{"formula": "YCaAsS", "sg": "R3m", "xc": "DFT-r2SCAN", "electron effective mass m* [mₑ]": 0.32}
{"formula": "Cd₂CaCl₆", "sg": "R3", "xc": "r2SCAN+rVV10", "electron effective mass m* [mₑ]": 0.48}